Computed values

Formula, System, Theory, Remark, Solution energy (against a free Sn atom) [eV]
extra Sn atom in hydrogenated amorphous silicon carbide (SiC:H) with 42% H, "charge state +2, E_F at midgap, averaged over the lowest-energy site of each cell", HSE06 on r2SCAN geometries, not checked against measurements; the glass is a bond-switching model, 1.63